dried amorphous SiO2, with strained, exposed Si and 1.4 free OH per nm², C atom (bonded to 3 H and Si; C-Si 1.84 Å) of intact adsorbed SiMe3(OEt), coverage 0.69 per nm² by r²SCAN ΔSCF on r²SCAN+rVV10 geometries (remark: not checked against measurements; one small patch, and a learned potential made the glass; the surface is metastable, as it has a lower form) → core-level C 1s binding-energy shift (relative to C bonded to 3 H and Si in gaseous SiMe3(OEt)) 0.18 eV, initial-state part of the C 1s shift (relative to C bonded to 3 H and Si in gaseous SiMe3(OEt)) 0.96 eV, final-state (screening) part of the C 1s shift (relative to C bonded to 3 H and Si in gaseous SiMe3(OEt)) -0.78 eV